LaCoC2 (space group Cc) was studied in r²SCAN, where its 11 component of the elastic stiffness tensor in Voigt notation equals 258 GPa, its 12 component of the elastic stiffness tensor in Voigt notation equals 107 GPa, its 13 component of the elastic stiffness tensor in Voigt notation equals 89.0 GPa, its 22 component of the elastic stiffness tensor in Voigt notation equals 254 GPa, its 23 component of the elastic stiffness tensor in Voigt notation equals 88.5 GPa and its 33 component of the elastic stiffness tensor in Voigt notation equals 343 GPa.